[r2SCAN] Si_Al substitution at the Σ3 (111)[1-10] STGB in CsCl-type NiAl, 7.04 solute atoms per nm²: d_min(Si-Ni) = 2.40 Å, d_min(Si-Al) = 2.89 Å, net Bader charge of the Si solute atom = 0.09 e, Δδn (normal expansion, relative to clean GB) = 0.01 Å